DFT results

When the (110) facet of tetragonal Hf₅Rh₄Cu (P4/mmm) (4.6 Å film) is calculated with HSE, the workfunction is 3.9 eV. We ran HSEsol+SOC on the (001) surface of NiGe (P4/nmm) (14.4 Å film) and found that its workfunction is 4.7 eV. When the (11-20) facet of trigonal HfZrN (P3m1) (8.1 Å film) is calculated with GGA-PBEsol, the workfunction is 3.1 eV. We ran GGA-PBEsol on the (100) facet of orthorhombic Ta₂Ge (Pnma) (13.6 Å film) and found that its workfunction is 3.7 eV. We ran GGA-PBEsol on the (010) facet of monoclinic Sc₆Sb₃AsSe₂ (C2/m) (17.7 Å film) and found that its workfunction is 3.8 eV. When the (0001) facet of rhombohedral Pt₃Te₂ (R32) (10.6 Å film) is calculated with SCAN+rVV10, the workfunction is 5.3 eV. We ran GGA-PBEsol on the (110) facet of tetragonal MgMnAu₂ (P4/mmm) (11.3 Å film) and found that its workfunction is 4.3 eV. When the (11-20) facet of hexagonal Au₂Sb (P6₃/mmc) (10.4 Å film) is calculated with r²SCAN, the workfunction is 4.7 eV. We ran r²SCAN on a slab cut parallel to the (100) plane of cobalt digermanide (about 7 Å thick, with Ir for the outermost Co) and found that its workfunction is 4.8 eV. When the (110) facet of orthorhombic Ni₃Sn₂Sb (Cmcm) (11.8 Å film) is calculated with BEEF-vdW, the workfunction is 4.7 eV. When the (11-20) facet of rhombohedral ordered Hf₀.₅Zr₀.₅Cu₃ (R-3) (11.1 Å film) is calculated with r²SCAN, the workfunction is 4.8 eV. We ran r2SCAN+rVV10 on a (11-20) film of TaTiSi2 (about 7 Å thick ({110} on the underlying cubic axes), with Al for the outermost Si) and found that its workfunction is 3.8 eV. We ran GGA-PBEsol on a slab cut parallel to the (001) plane of CaLaSi₂ (about 13 Å thick (on the ordered crystal's own axes), with Sn for the outermost Si) and found that its workfunction is 4.0 eV. When the (0001) surface of Sc3Rh2 (P-3m1) (11.0 Å film) is calculated with GGA-PBEsol, the workfunction is 2.8 eV. We ran WC on the (100) surface of Ti5In2Sb (I4/mmm) (8.3 Å film) and found that its workfunction is 3.8 eV. When the (101) surface of Pd2Ge (I4/mmm) (13.3 Å film) is calculated with r²SCAN, the workfunction is 4.5 eV. When the (100) facet of tetragonal RuIr₂Co (I4/mmm) (3.7 Å film) is calculated with BLYP, the workfunction is 4.7 eV. We ran HSE on a slab cut parallel to the (100) plane of AuIn₃ (about 10 Å thick, with Cu for the outermost In) (remark: doubtful: the cells may differ in a second way, such as a distortion that only some of them made, so their differences needn't come from the stated change) and found that its workfunction is 4.2 eV. We ran rMS-RPBEl on the (100) facet of tetragonal Mo₂RuNi (I4/mmm) (7.6 Å film) and found that its workfunction is 4.3 eV. When the (100) surface of YPtZnAl2 (I4mm) (10.2 Å film) is calculated with r²SCAN, the workfunction is 4.2 eV. When the (001) facet of tetragonal LaCo₄B₄ (P4₂/n) (5.6 Å film) is calculated with MS-PBEl, the workfunction is 3.8 eV. We ran DFT-LDA on the (110) facet of cubic Nb₂MoCo (Fm-3m) (8.8 Å film) (remark: doubtful) and found that its workfunction is 4.3 eV. When the (311) surface of PtIn2 (Fm-3m) (3.8 Å film) is calculated with r²SCAN, the workfunction is 3.9 eV. When the (001) facet of orthorhombic HfMoGe (Pnma) (12.4 Å film) is calculated with BEEF-vdW, the workfunction is 4.5 eV. We ran MS-PBEl on a slab cut parallel to the (10-10) plane of V₂W (about 11 Å thick ({211} on the underlying cubic axes), with Nb for the outermost V) and found that its workfunction is 3.4 eV. We ran r²SCAN on a slab cut parallel to the (101) plane of NbIr (about 9 Å thick, with Mn for the outermost Nb) and found that its workfunction is 4.5 eV. We ran GGA-PBEsol on the (100) facet of tetragonal Au₄Cu₃ (I4/mmm) (7.3 Å film) and found that its workfunction is 4.8 eV. We ran vdW-DF2 on the (110) facet of tetragonal Pd₃AuZn₄ (P4/mmm) (10.2 Å film) and found that its workfunction is 4.4 eV. We ran GGA-PBEsol on the (10-10) facet of trigonal Sc₂MnRh₃ (P-3m1) (11.5 Å film) and found that its workfunction is 3.6 eV. When the (110) facet of tetragonal RuNi₄Al₅ (P4/m) (13.6 Å film) is calculated with r²SCAN, the workfunction is 4.0 eV. We ran GGA-PBEsol on the (100) facet of tetragonal Y₂Au₂Pb (P4₂/mnm) (7.9 Å film) and found that its workfunction is 3.6 eV. We ran HSE on the (11-20) surface of GdPtP (P-6m2) (6.2 Å film) and found that its workfunction is 4.0 eV.